Simulation summary

At the r2SCAN level, H at a vacancy trap on the Mo sublattice of MoC (No. 187) (remark: not checked against measurements) shows a log10 of the vacancy concentration per host atom required to trap 50% of the H at 100 °C of -13.8, a log10 of the vacancy concentration per host atom required to trap 50% of the H at 400 °C of -8.1 and a log10 of the vacancy concentration per host atom required to trap 50% of the H at 800 °C of -5.5.

According to TASK on r2SCAN geometries, the R3m phase of InGaZnO4 with thallium impurities occupying 6.25% of the indium lattice sites (7.7×10²⁰ per cm³) (non-SOC calculation, crystal with distinct Ga and Zn layers, ordered array of charge-neutral dopants, undoped lattice constants from r2SCAN) (remark: not checked against measurements) has a VBM shift upon doping, with host-core alignment of 0.003 eV, a spectral weight retained by the valence band edge of 100 %, an atom-projected weight of Tl at the valence band edge E_V of 0.1 %, a dopant-induced CB edge shift (host-core reference) of -0.138 eV, a conduction-band-edge spectral weight after doping of 95 % and a Tl contribution to the conduction band minimum of 9.3 %.

According to r2SCAN+rVV10, an F atom (bonded to Si of the surface) of reacted F2 (split into CH3F (with CH3 from the slab, with no bond to the surface) and F (on Si)) on CH3-terminated α-cristobalite SiO2(101) (4.9 Si-CH3/nm²) (coverage 0.61 × 10¹⁴ cm⁻²) (remark: other products may be lower) has an interatomic distance of the F-Si bond (adsorbate to substrate) of 1.59 Å and a height along the surface normal, measured from the adsorbate-free slab's topmost heavy atom of -0.8 Å.

At the PBEsol level, a single adatom of Mo on Ru(0001) with one quarter of its top-layer sites taken by Pb (remark: not checked against measurements; the adatom is metastable, as it's lower once it enters or rearranges the surface; the added element's arrangement is assumed) shows a surface migration energy by the hopping mechanism, easiest direction of 1.796 eV and an exchange-mechanism migration barrier of the adatom at the surface of 1.662 eV.

At the r2SCAN with spin–orbit coupling level, CsCl-type AgZn (remark: not checked against measurements) shows a squared Drude plasma energy of 92.8 eV².

At the rev-vdW-DF2 level, interstitial H in the subsurface of Si-terminated tetragonal MoSi2(112) (1.2 H atoms/nm², lowest-energy site within 2.15 Å below the surface) (remark: this method missed its lab check on pure metals) shows a ΔE_abs for ½ H2(g) → H(abs) (exothermic negative) of 0.68 eV and an energy relative to the adsorbed state H* of 1.22 eV.

According to r2SCAN with HSE06 band edges, substitutional tungsten on the gallium site (WGa) in alpha-Ga2O3 (No. 167) (remark: spin-orbit coupling matters here, and is left out; less sure for a partly filled d or f shell; the host's gap may be too narrow) has a trap level E_t − E_v (3+/2+) of 2.86 eV, a trap depth E_c − E_t (3+/2+) of 1.77 eV, a trap level E_t − E_v (2+/+) of 3.42 eV, a trap depth E_c − E_t (2+/+) of 1.22 eV, a trap level E_t − E_v (+/0) of 4.21 eV and a trap depth E_c − E_t (+/0) of 0.43 eV.

At the HSE06 on r2SCAN geometries level, a Zn atom (neighbours O at 2.07, 2.10, 2.13 and 2.27 Å; H at 1.67 Å; nearest metal In at 2.80 Å; 1.67 Å from the defect) at an O vacancy holding one H (charge -1; as H on metal; the missing O was bonded to 1 In and 3 Zn; nearest metals Ga at 1.5 Å, In at 1.8 Å, Zn at 2.5 Å, Zn at 2.6 Å and Zn at 3.3 Å) in a-In–Ga–Zn–O with cation ratio In:Ga:Zn = 1:1:4 (remark: such values missed their lab check; a learned potential made the glass; metals trap two of the electrons, and in HSE06 such forms are almost never as stable as charge +1) shows an electric quadrupole interaction constant C_Q(⁶⁷Zn) of -17.7 MHz and an electric field gradient asymmetry parameter of 0.74.

According to r2SCAN, a free-standing (110) nanofilm (thickness 1.79 nm) of W (No. 229) (8 ML, T = 300 K, I ∥ [001]) (remark: not checked against measurements) has a ballistic electrical conductance per unit width with a rigid -0.2 eV shift of the Fermi level of 22.5 G₀/nm, a ballistic electrical conductance per unit width with a rigid -0.1 eV shift of the Fermi level of 23.3 G₀/nm, a ballistic electrical conductance per unit width with a rigid +0.1 eV shift of the Fermi level of 26.5 G₀/nm and a ballistic electrical conductance per unit width with a rigid +0.2 eV shift of the Fermi level of 28.2 G₀/nm.

According to ωB97M-V//ωB97X-D3(BJ), the gas-phase dissociation InH3⁺ (in loosely held pieces) → InH2 + H⁺ (remark: not checked against measurements) has a reaction energy for dissociation at 0 K of 6.86 eV.

At the r2SCAN on r2SCAN+rVV10 geometries level, an O atom (in C3H7O; bonded to C, and to Si of the surface) of reacted acetone (turned into C3H7O (with H from the slab, on Si)) on (2×1)-reconstructed Si(100) surface with each dimer atom capped by one H (coverage 0.85 × 10¹⁴ cm⁻²) (remark: other products may be lower) shows a Q_Bader of O (ground state) of -1.39 e, a Bader charge on O in the core-hole state, including the charge of the hole of -0.81 e and a change in adsorbate Bader electron population from the ground state to the core-hole state (overestimates electron transfer) of 0.22.

According to r2SCAN-D4//ωB97X-D3(BJ), the gas-phase electron–HfF2 collision process yielding the HfF⁺ fragment ion, a neutral F atom and 2 free electrons (remark: not checked against measurements; the spin-orbit correction may lower a closed shell slightly too much) has a thermodynamic threshold (T = 0 K) of 13.87 eV.

At the r2SCAN-D4//ωB97X-D3(BJ) level, the loss of Cl⁻ from WF3Cl2 on gas-phase electron attachment to leave neutral WF3Cl (remark: not checked against measurements; a ground state's spin is unsure) shows a thermodynamic threshold (T = 0 K) of 0.04 eV.

At the PBEsol at r2SCAN's lattice level, the hydrogen–fluorine complex (H_i–F_O) in theta-Al2O3 (charge 0, at a 3-fold site of O, C1 symmetry, local vibrational mode: the 3rd highest of 3, a bend or wag of H across its bonds to Al and Al) shows an ω_harm of 1146 cm⁻¹.

According to ωB97M-V//ωB97X-D3(BJ), the gas-phase silylation Ti(N(CH3)2)2Cl2 + SiH4 → Ti(N(CH3)2)(SiH3)Cl2 + HN(CH3)2 (remark: not checked against measurements) has a H(TS) − H(separated reactants) at 298 K on the singlet (S = 0) surface of 149.9 kJ/mol.

At the a collision-limit estimate on PBE0-D3(BJ) level, the gas-phase reaction [IrCl(CO)2]2 → 2 IrCl(CO)2 (remark: not checked against measurements) shows a log10 k_∞ (s⁻¹), upper bound, 200 °C of -4.2, a log10 k_∞ (s⁻¹), upper bound, 300 °C of 0.1 and a log10 k_∞ (s⁻¹), upper bound, 400 °C of 3.0.

According to HSE06, a regular Zr-O bond near the interface of amorphous ZrO2 on amorphous SiO2 (2.1 Å into the amorphous ZrO2 from interface 1, total charge 0, reaction: Zr-O + H2O → Zr-OH + H-O) (remark: one path at one site in one model; the bonds that change differ from those named; an end point may not be fully relaxed; may include a change elsewhere in the stack; not checked against measurements) has a relative energy of the initial state (zero: separated neutral site and H2O gas molecule) of -0.32 eV.

At the harmonic transition-state theory on RPBE//rev-vdW-DF2 level, the formation of Al(N(CH3)2)* and (Cp)* from Al(N(CH3)2)(Cp)* on CoAl(110) with a terminating layer of Al and Co atoms shows a 200 °C forward rate constant, log10(k/s⁻¹) of 10.7, a 300 °C forward rate constant, log10(k/s⁻¹) of 11.2, a 400 °C forward rate constant, log10(k/s⁻¹) of 11.6 and a log10 k_b (s⁻¹ per site, unit coverages) at 300 °C of 9.1.

According to r2SCAN+rVV10, wurtzite ZnO doped with Si (4.17% of cation sites), charge-compensated by cation vacancies (4.17% of cation sites) (cell and ions relaxed to zero stress, single Zn44Si2O48 SQS cell) has an effective coordination number of Zn of 3.9, a mean bond distance of Zn to its bonded neighbours of 1.962 Å, an effective coordination number of Si of 3.9, a mean bond distance of Si to its bonded neighbours of 1.648 Å, an effective coordination number of O of 3.6 and a mean bond distance of O to its bonded neighbours of 1.926 Å.

At the ωB97X-D3(BJ) level, the reactant complex of the gas-phase protolysis MoCp(CO)2(NO) + HCOOH → Mo(HCOO)(CO)2(NO) + CpH (singlet state) shows a Mo–C distance (bond broken in the reaction) of 2.33 Å, a Mayer bond order (MBO) of the Mo–C bond cleaved during the reaction of 1.83, a H–O distance (bond broken in the reaction) of 0.98 Å, a Mayer bond order (MBO) of the H–O bond cleaved during the reaction of 0.93, a r_Mo–O (bond formed during the reaction) of 4.06 Å and a Mayer bond order (MBO) of the Mo–O bond created during the reaction of 0.00.

At the PBEsol level, vacancy-compensated Lu-doped ZrO2 (monoclinic, P21/c) with 18.8% Lu on cation sites and 4.69% vacancies on O sites (cell and ions relaxed to zero stress, single Zr26Lu6O61 SQS cell) (remark: not checked against measurements; the monoclinic phase is strongly distorted) shows a pseudocubic short-axis length of 5.182 Å, a second-longest pseudocubic lattice parameter of 5.189 Å and a longest edge of the pseudocubic cell of 5.317 Å.

According to ωB97M-V with measured sublimation enthalpies, the reaction Rh(EtCp)(chd)(g) + 13/2 N2H4(g) → Rh(s) + 13 HCN(g) + 15 H2(g) (chd: 1,3-cyclohexadiene) (remark: this method missed its lab check) has a change in enthalpy on reaction, ΔH, at 298 K of 10.86 eV.

At the PBEsol ΔSCF on HSE06 geometries level, a C atom (bonded to 4 Si at 1.82 to 1.87 Å; 2.6 Å from the defect's centre; 1.5 Å into the 4H-SiC from the interface at the Si face (0001) of 4H-SiC) at a C dangling bond (backed by three Si, a C adatom on the hollow site) (charge 0; spin moment 1 μB; 0.4 Å into the amorphous SiO2 from the interface at the Si face (0001) of 4H-SiC) in a stack of model 3 of SiO2 on polar 4H-SiC surfaces (remark: atoms' shifts narrowly missed their lab check; one small model of the interface) shows an initial-state term of the C 1s XPS chemical shift, measured from the mean peak position within the 4H-SiC of the defect-free model of -0.60 eV and a C 1s binding energy shift due to final-state effects, relative to the average inside the 4H-SiC with the defect absent of 0.10 eV.

According to scalar-relativistic ωB97M-V, the Ne–Mn pair (neutral atoms, isolated) (lowest-energy state found, with respect to the isolated atoms) (remark: not checked against measurements) has an energy relative to the separated atoms at R = 0.4 Å of 1022.9 eV, an energy relative to the separated atoms at R = 0.45 Å of 716.7 eV, an energy relative to the separated atoms at R = 0.5 Å of 512.2 eV, an energy relative to the separated atoms at R = 0.6 Å of 280.1 eV, an energy relative to the separated atoms at R = 0.7 Å of 168.0 eV and an energy relative to the separated atoms at R = 0.8 Å of 108.5 eV.

According to r2SCAN-D4//ωB97X-D3(BJ), the gas-phase dissociation ZrCl2(OMe)2 → ZrCl2(OMe) + OCH3 (remark: not checked against measurements) has a bond dissociation energy D_0 of 4.74 eV.

According to BEEF-vdW on rescaled rev-vdW-DF2 geometries, one Ru atom filling a single Ta vacancy 0.8 Å beneath the Si-terminated (10-12) facet of TaSi2 (remark: the same calculation in rev-vdW-DF2 missed its lab check on pure metals) has an E_f(Ru_Ta) with respect to solid Ru and Ta of -0.31 eV and an energy change on moving the impurity to this site from an equivalent site 4.2 Å below the surface of -0.96 eV.

According to transition-state theory on rev-vdW-DF2//r2SCAN+rVV10, the reaction O-H* + SiMe2(NMe2)2 → O-SiMe2(NMe2)* + HNMe2 (SiMe2(NMe2)2 = bis(dimethylamino)dimethylsilane) on hydroxylated ZrO2(-111) in the monoclinic phase, with 4.5 bridging OH/nm² (at a gas pressure of 10 Pa, in a 1.33 nm² simulation cell) (remark: this method missed its lab check on sticking probabilities; includes a rearrangement of the surface) has a log10(r_net / s⁻¹) per site at 150 °C, competing reactions neglected of 0.2, a log10(r_net / s⁻¹) per site at 250 °C, competing reactions neglected of -0.5, a log10(r_net / s⁻¹) per site at 350 °C, competing reactions neglected of -0.9 and a log10(r_net / s⁻¹) per site at 450 °C, competing reactions neglected of -1.2.

According to DD-RSH-CAM, Ag on Si's site in β-Si3N4 (P63/m) (remark: less sure for a partly filled d or f shell) has a trap level E_t − E_v (+/0) of 0.67 eV, a trap depth E_c − E_t (+/0) of 6.21 eV, a trap level E_t − E_v (0/−) of 1.53 eV, a trap depth E_c − E_t (0/−) of 5.35 eV, a trap level E_t − E_v (−/2−) of 2.41 eV and a trap depth E_c − E_t (−/2−) of 4.47 eV.

According to r2SCAN, B_In at the (0001) I1 stacking fault in InN (No. 186) (defect charge of 0) (remark: not checked against measurements; a lower structure may be missing) has an E_seg at the site nearest the fault plane, negative for binding of 0.039 eV, a ΔE_seg (most favorable site near the fault, negative = segregation favored) of -0.006 eV and a Δγ per 1% of sites (dilute random solution estimate) of -0.5 mJ/m².

At the scalar-relativistic Hartree-Fock level, an isolated pair of neutral Cl and V atoms (lowest electronic state found, head-on collision, by centre-of-mass energy) (remark: not checked against measurements) shows a closest-approach distance at 1 eV of 1.739 Å, a closest-approach distance at 3 eV of 1.661 Å, a closest-approach distance at 10 eV of 1.485 Å, a closest-approach distance at 30 eV of 1.237 Å, a closest-approach distance at 100 eV of 0.934 Å and a closest-approach distance at 300 eV of 0.707 Å.

According to HSE06 on r2SCAN+rVV10 geometries, layered hexagonal AlN doped with 16.7 cat% Y, held flat (cell and ions relaxed to zero stress, single Al40Y8N48 SQS cell) (remark: not checked against measurements) has a highest occupied level relative to that of the wurtzite phase, aligned at the anions of 1.17 eV and a shift of the conduction band minimum from its wurtzite-phase value, referenced to the anions of -0.18 eV.

At the PBE0-D3(BJ) level, the gas-phase reaction YCp2(NHMe) → YCp2 + NHMe shows an Y-N bond length to the leaving ligand in the reactant of 2.149 Å, a total Wiberg-Mayer bond index to the leaving ligand of 0.98, a k_rel (relaxed force constant) of the bond undergoing dissociation of 227 N/m, a net Bader charge on the leaving group in the reactant of -0.67 e and an electronic dissociation energy with fragments kept at their geometries in the reactant of 384 kJ/mol.